First-principles data

## ordered In₀.₂₅Al₀.₇₅As in P4̄3m, point defect Au_Al, ordered alloy
r²SCAN results
minimum Au–As interatomic distance in charge state +1: 2.52 Å
displacement of Au from the lattice site in charge state +1: 0.08 Å
minimum Au–As interatomic distance in charge state -1: 2.54 Å
displacement of Au from the lattice site in charge state -1: 0.01 Å
minimum Au–As interatomic distance in charge state -2: 2.53 Å
displacement of Au from the lattice site in charge state -2: 0.03 Å